First-principles data

NH2 adsorbed on bare Cu(100) (coverage 0.99 per nm², intact) was studied in rev-vdW-DF2, where its shortest bond from adsorbate N to surface Cu equals 1.96 Å.